We ran rVV10 on NbMn2Te6 (C2/m) and found that its average DOS within approximately ±0.2 eV of the Fermi level is 0.463 states/eV per atom, its spin polarisation in the vicinity of the Fermi level is -36.82 %, its Hill shear modulus is 16.98 GPa, its polycrystalline Young's modulus (Hill) is 42.86 GPa, its largest local magnetic moment (spin contribution) is 2.564 μB and its Poisson's ratio νH in the Hill approximation is 0.262.
When B2 PbSe (at 2 gigapascals) is calculated with SCAN (remark: doubtful), the average DOS within approximately ±0.2 eV of the Fermi level is 0.382 states/eV per atom.
We ran rSCAN on AlCo2Ta (P4/mmm) and found that its average DOS within approximately ±0.2 eV of the Fermi level is 0.649 states/eV per atom and its average Fermi velocity is 4.125 10⁵ m/s.
When ZrNiGa (P-62m) is calculated with optB88-vdW, the average DOS within approximately ±0.2 eV of the Fermi level is 0.434 states/eV per atom.
We ran rMS-RPBEl on CrHfN (P4/nmm) (+2% axial strain in the [001] direction) and found that its average DOS within approximately ±0.2 eV of the Fermi level is 0.468 states/eV per atom, its E_strained − E_unstrained is 4.387 meV/atom and its σ_uniaxial (tensile > 0) is 6.538 GPa.
When BaCa2Cd (Cmcm) is calculated with r²SCAN-L, the average DOS within approximately ±0.2 eV of the Fermi level is 1.199 states/eV per atom.
We ran LAK on AlGaRh2V2 (P-6m2) and found that its average DOS within approximately ±0.2 eV of the Fermi level is 0.483 states/eV per atom.
When Al3Mn4Ti2 (P-3m1) is calculated with PBEsol, the average DOS within approximately ±0.2 eV of the Fermi level is 0.571 states/eV per atom, the spin polarisation in the vicinity of the Fermi level is -89.16 %, the largest local magnetic moment (spin contribution) is 1.466 μB, the magnetocrystalline anisotropy energy (MAE, easy axis positive) is 0.024 meV/atom, the K_MCA (> 0 for an easy axis) is 0.298 MJ/m³ and the M_orb for the most magnetic atomic species is 0.027 μB.
We ran LAK on Al4CoCuPt2 (Cmmm) and found that its average DOS within approximately ±0.2 eV of the Fermi level is 0.375 states/eV per atom.
We ran LDA on BaRh3Zn2 (P6/mmm) (under biaxial strain of -1.2% in the (0001) plane) (remark: doubtful: the average over energy may be far from the value at the Fermi level itself, and can even change the other way) and found that its average DOS within approximately ±0.2 eV of the Fermi level is 1.089 states/eV per atom.
When CoRu4Ta2W (C2/m) is calculated with vdW-DF3-opt1, the average DOS within approximately ±0.2 eV of the Fermi level is 1.084 states/eV per atom.
When AlAuTe4Zn (I-4) is calculated with AM05, the average DOS within approximately ±0.2 eV of the Fermi level is 0.788 states/eV per atom.
When Mg3CuO4 (Cmmm) is calculated with PBEsol, the average DOS within approximately ±0.2 eV of the Fermi level is 0.257 states/eV per atom, the spin polarisation in the vicinity of the Fermi level is -98.86 % and the largest local magnetic moment (spin contribution) is 0.607 μB.
When BaBiMoO6 (P312) is calculated with LAK, the average DOS within approximately ±0.2 eV of the Fermi level is 0.296 states/eV per atom.
We ran r2SCAN on Ga2Mo3 (P4/mbm) and found that its average DOS within approximately ±0.2 eV of the Fermi level is 0.681 states/eV per atom.
When IrRhSr2Zn4 (Amm2) ([001]–[100] shear strain: +2.25%) is calculated with r²SCAN+SOC, the average DOS within approximately ±0.2 eV of the Fermi level is 0.498 states/eV per atom.
We ran PBEsol+D3(BJ) on CuMgSTe (P4/mmm) (at 3 gigapascals) and found that its average DOS within approximately ±0.2 eV of the Fermi level is 0.373 states/eV per atom and its average Fermi velocity is 5.939 10⁵ m/s.
When Al3Au2HfPtZr2 (Amm2) (under biaxial strain of -4.5% in the (001) plane) is calculated with OFR2, the average DOS within approximately ±0.2 eV of the Fermi level is 0.338 states/eV per atom, the E_strained − E_unstrained is 62.66 meV/atom and the average of the two in-plane principal stresses (tension taken as positive) is -12.81 GPa.
We ran PBEsol on Fe3In3Mn2 (Pmmm) (remark: doubtful: it relaxed to a cell whose proportions differ from the given one's by over 8%) and found that its average DOS within approximately ±0.2 eV of the Fermi level is 0.784 states/eV per atom, its spin polarisation in the vicinity of the Fermi level is -47.84 % and its largest local magnetic moment (spin contribution) is 2.846 μB.
When AlCu2Ga4InLa2 (Pmm2) (under biaxial strain of -0.75% in the (100) plane) is calculated with WC+SOC, the average DOS within approximately ±0.2 eV of the Fermi level is 0.290 states/eV per atom.
When Au2Ag2Ga (Cmcm) is calculated with r2SCAN, the average DOS within approximately ±0.2 eV of the Fermi level is 0.261 states/eV per atom and the ΔE relative to C2/c is 7.44 meV/atom.
We ran SCAN on Al3As2Sb (P-3m1) and found that its average DOS within approximately ±0.2 eV of the Fermi level is 0.304 states/eV per atom.
We ran PBEsol on Co3W (Pm-3n) (ferromagnetic) and found that its average DOS within approximately ±0.2 eV of the Fermi level is 1.090 states/eV per atom, its spin polarisation in the vicinity of the Fermi level is -80.53 % and its largest local magnetic moment (spin contribution) is 0.990 μB.
We ran WC on AuLa2Ni4Si3 (P-4m2) and found that its average DOS within approximately ±0.2 eV of the Fermi level is 0.697 states/eV per atom.